Simulation summary

We ran r2SCAN+rVV10 on a shorted capacitor of wurtzite Ga0.67Sc0.33N (0001) between Ag(111) electrodes (8 cation planes thick, ordered alloy with zigzag chains of the rarer cation, fcc Ag strained to fit the film, abrupt single-domain model, planes counted from the interface that the polarization points away from) (remark: not checked against measurements) and found that its mean QTAIM charge of the cations in cation plane 1 is 1.67 e, its mean QTAIM charge of the cations in cation plane 2 is 1.70 e, its mean QTAIM charge of the cations in cation plane 3 is 1.70 e, its mean QTAIM charge of the cations in cation plane 4 is 1.70 e, its mean QTAIM charge of the cations in cation plane 5 is 1.70 e and its mean QTAIM charge of the cations in cation plane 6 is 1.70 e. We ran r2SCAN+rVV10 on a shorted metal-ferroelectric-metal structure of Pca2_1 Hf0.5Zr0.5O2(001) with W(110) as top and bottom electrodes (8 cation planes thick, ordered alloy, bcc W strained to fit the film, abrupt single-domain model, polarization counted from cubic fluorite, with Nb in place of the metal of the electrode's first plane at its top interface, polarized away from the top interface, planes counted from the interface that the polarization points away from) (remark: not checked against measurements) and found that its mean QTAIM charge of the cations in cation plane 1 is 2.37 e, its mean QTAIM charge of the cations in cation plane 2 is 2.67 e, its mean QTAIM charge of the cations in cation plane 3 is 2.67 e, its mean QTAIM charge of the cations in cation plane 4 is 2.67 e, its mean QTAIM charge of the cations in cation plane 5 is 2.67 e and its mean QTAIM charge of the cations in cation plane 6 is 2.67 e. We ran r2SCAN+rVV10 on a shorted capacitor of wurtzite Al0.67Sc0.33N (0001) between Ti-ended TiN(111) electrodes (8 cation planes thick, ordered alloy with zigzag chains of the rarer cation, rock-salt TiN strained to fit the film, abrupt single-domain model, with Al in place of all the outermost cations at its top interface, polarized toward the top interface, planes counted from the interface that the polarization points away from) (remark: not checked against measurements; the electrode is strained by up to 5.6%) and found that its mean QTAIM charge of the cations in cation plane 1 is 2.15 e, its mean QTAIM charge of the cations in cation plane 2 is 2.23 e, its mean QTAIM charge of the cations in cation plane 3 is 2.23 e, its mean QTAIM charge of the cations in cation plane 4 is 2.23 e, its mean QTAIM charge of the cations in cation plane 5 is 2.22 e and its mean QTAIM charge of the cations in cation plane 6 is 2.22 e. When a shorted metal-ferroelectric-metal structure of Pca2_1 ZrO2(111) with Ru(0001) as top and bottom electrodes (6 cation planes thick, hcp Ru strained to fit the film, abrupt single-domain model, polarization counted from cubic fluorite, with 1/2 O removed and 1/2 N added for each outermost cation at its top interface, polarized toward the top interface, planes counted from the interface that the polarization points away from) is calculated with r2SCAN+rVV10 (remark: not checked against measurements), the mean QTAIM charge of the cations in cation plane 1 is 2.57 e, the mean QTAIM charge of the cations in cation plane 2 is 2.68 e, the mean QTAIM charge of the cations in cation plane 3 is 2.68 e, the mean QTAIM charge of the cations in cation plane 4 is 2.68 e, the mean QTAIM charge of the cations in cation plane 5 is 2.68 e and the mean QTAIM charge of the cations in cation plane 6 is 2.45 e. When an orthorhombic (Pca2_1) Hf0.5Zr0.5O2(001) ferroelectric capacitor with Ti-terminated TiN(111) electrodes at zero bias (8 cation planes thick, ordered alloy, rock-salt TiN strained to fit the film, abrupt single-domain model, polarization counted from cubic fluorite, polarized from bottom to top, with one added O atom between cation planes 1 and 2 from the bottom, one per 79 Å², neutral cell, planes counted from the interface that the polarization points away from) is calculated with r2SCAN+rVV10 (remark: not checked against measurements; the film became distorted at an interface), the mean QTAIM charge of the cations in cation plane 1 is 2.30 e, the mean QTAIM charge of the cations in cation plane 2 is 2.66 e, the mean QTAIM charge of the cations in cation plane 3 is 2.68 e, the mean QTAIM charge of the cations in cation plane 4 is 2.67 e, the mean QTAIM charge of the cations in cation plane 5 is 2.67 e and the mean QTAIM charge of the cations in cation plane 6 is 2.65 e.